First-principles data

PBEsol predicts that the ordered In0.25Ga0.25Al0.5P (11-20) surface (R3m) (3.9 Å thick) has a surface energy of 0.70 J/m².
PBEsol predicts that the R8 Ge (11-20) surface (12.3 Å thick hydrogen-passivated film) has a distance between the film's outermost nuclei other than H of 11.77 Å and a shortest distance between two atoms other than H of 2.408 Å.
PBEsol predicts that RuNi2Al3 (Cmmm) has a bulk modulus of 188 GPa.
vdW-DF-C09 predicts that the Pd (110) surface (Fm-3m) (16.4 Å thick) has a calculated band gap of 0.00 eV. In the lab, bulk Pd (Fm-3m) shows a band gap of 0 eV (a metal, no gap).